First-principles data

formula & symmetry & theory & G$_{Hill}$ [GPa] & modulus of elasticity (Hill average) [GPa] & c$_{11}$ [GPa] & c$_{12}$ [GPa] & c$_{13}$ [GPa] & c$_{33}$ [GPa] \\
\hline
Zr5Sn3 & P63/mcm & DFT (PBEsol) & 59.60 & 152.3 & 206.5 & 105.3 & 47.87 & 217.3 \\